Computed values

Compound & Space group & Theory & Remark & Result \\
\hline
MgZnPb$_{6}$S$_{8}$ & P$\bar{1}$ & HSE06 & doubtful: it includes the strain energy of another functional's geometry & enthalpy of mixing ΔH$_{mix}$ from the C2/m end members MgPb$_{3}$S$_{4}$ and ZnPb$_{3}$S$_{4}$ 1.018 meV/atom \\
rhombohedral calcium uranate & - & HISS+SOC & doubtful & harmonic average of the effective mass of holes over crystal directions 2.211 m0 \\